Crystal & Space group & Theory & Result & experiment \\
\hline
Os2TaIn & Fm-3m & r2SCAN meta-GGA & mass per unit volume 17.37 g/cm³; E$_{hull}$ (compound itself excluded from the hull) 71 meV atom⁻¹; atomisation energy per atom 6.74 eV atom⁻¹; N(E$_{F}$) 0.03 per eV per atom & - \\
ordered Ta$_{2}$Se$_{0.5}$S$_{0.5}$ & #99 & r2SCAN+D4 & mass per unit volume 12.78 g/cm³; E$_{hull}$ (compound itself excluded from the hull) 33 meV atom⁻¹; N(E$_{F}$) 0.59 per eV per atom & - \\
CaCoGe3 & Pm-3n & r2SCAN meta-GGA & mass per unit volume 6.19 g/cm³; E$_{hull}$ (compound itself excluded from the hull) 50 meV atom⁻¹; atomisation energy per atom 4.02 eV atom⁻¹; N(E$_{F}$) 0.29 per eV per atom & - \\
Y5GaS4 & I4/m & r2SCAN meta-GGA & mass per unit volume 4.82 g/cm³; E$_{hull}$ (compound itself excluded from the hull) -2 meV atom⁻¹; atomisation energy per atom 5.52 eV atom⁻¹; N(E$_{F}$) 0.29 per eV per atom & - \\
La6VO12 & R-3 & r2SCAN meta-GGA & mass per unit volume 5.98 g/cm³; E$_{hull}$ (compound itself excluded from the hull) 125 meV atom⁻¹; atomisation energy per atom 6.63 eV atom⁻¹; N(E$_{F}$) 0.63 per eV per atom & - \\
PoO$_{2}$ & #61 & r2SCAN meta-GGA & mass per unit volume 8.83 g/cm³; E$_{hull}$ (compound itself excluded from the hull) -141 meV atom⁻¹; atomisation energy per atom 3.71 eV atom⁻¹ & PoO2 (Fm-3m): density 8.96 g/cm³ \\
Mo$_{6}$HTe$_{8}$ & #148 & r2SCAN meta-GGA & mass per unit volume 7.18 g/cm³; atomisation energy per atom 3.92 eV atom⁻¹; N(E$_{F}$) 0.48 per eV per atom & - \\
TaVO$_{3}$ & #161 & r2SCAN meta-GGA & mass per unit volume 8.43 g/cm³; E$_{hull}$ (compound itself excluded from the hull) 121 meV atom⁻¹; atomisation energy per atom 6.80 eV atom⁻¹; N(E$_{F}$) 0.08 per eV per atom & - \\